First-principles data

1. orthorhombic ordered Ga0.5Al0.5P (space group #25): r2SCAN ρ 3.232 g/cc, average nearest-neighbor distance 2.364 angstrom, a 3.864 angstrom, b 3.864 angstrom, lattice parameter c 16.37 angstrom, average distance from the P site to its 4 nearest neighbors 2.365 angstrom
2. tetragonal Hf-Ta-W compound HfTa4W5 (space group #123): r2SCAN ρ 17.66 g/cc, average nearest-neighbor distance 2.798 angstrom, a 3.240 angstrom, lattice parameter c 16.32 angstrom, average distance from the Hf site to its 8 nearest neighbors 2.885 angstrom
3. cubic AsF6LiRb2 (space group #225), uniaxial [001] strain of -1.2%: HSE06 ρ 4.066 g/cc, average nearest-neighbor distance 2.248 angstrom, shortest As–X distance (X in the first shell) 2.061 angstrom, maximum first-shell bond length around arsenic 2.061 angstrom, average transverse strain 0.531 %
4. cubic HfPo (space group #225): r2SCAN ρ 11.88 g/cc, average nearest-neighbor distance 3.003 angstrom, a 6.007 angstrom, minimum pair distance r_min around Hf sites 3.003 angstrom
5. rhombohedral sodium lanthanum thallium iodide NaLaTl2I6 (space group #146): PBEsol ρ 5.080 g/cc, average nearest-neighbor distance 3.203 angstrom, a 8.401 angstrom, lattice parameter c 21.37 angstrom, average distance from the Tl site to its 6 nearest neighbors 3.445 angstrom
6. hexagonal tin monosulfide (space group #187): PBEsol ρ 5.407 g/cc, average nearest-neighbor distance 2.876 angstrom, a 3.771 angstrom, lattice parameter c 3.759 angstrom, average distance from the Sn site to its 6 nearest neighbors 2.876 angstrom [measured: SnS (Pnma): density 5.08 g/cm³ (288 to 298 K)]
7. CaH2 (space group Fm-3m): HSE06 ρ 1.750 g/cc, average nearest-neighbor distance 2.350 angstrom, a 5.426 angstrom, minimum pair distance r_min around Ca sites 2.350 angstrom [measured: CaH2 (distorted PbCl2 type, Pnma): density 1.9 g/cm³]
8. hexagonal AsHf6MnP (space group #174), ↑↓↑↓ spin stacking of (10-11) planes: PBEsol ρ 12.75 g/cc, average nearest-neighbor distance 2.656 angstrom
9. trigonal CrO8RbSe2 (space group #147): HSE06 ρ 3.705 g/cc, average nearest-neighbor distance 1.784 angstrom, a 4.988 angstrom, lattice parameter c 8.807 angstrom, average distance from the Se site to its 4 nearest neighbors 1.641 angstrom
10. Fe2Pd8Co (space group C2/m): r2SCAN ρ 10.76 g/cc, average nearest-neighbor distance 2.630 angstrom, a 13.70 angstrom, b 3.910 angstrom, lattice parameter c 6.134 angstrom, β (conventional cell) 106.3 deg
11. Co3Pt2Al3 (space group R-3m): r2SCAN ρ 10.11 g/cc, average nearest-neighbor distance 2.483 angstrom, a 4.229 angstrom, lattice parameter c 20.61 angstrom, average distance from the Al site to its 8 nearest neighbors 2.588 angstrom
12. PdF2-type nickel fluoride (space group #205): r2SCAN ρ 5.328 g/cc, average nearest-neighbor distance 2.019 angstrom, a 4.940 angstrom, average distance from the Ni site to its 6 nearest neighbors 2.019 angstrom [measured: NiF2 (P42/mnm): density 4.72 g/cm³ (pycnometry in benzene)]